ZrRhAs (space group F-43m) was studied in r²SCAN, where its calculated lowest direct bandgap equals 1.657 eV.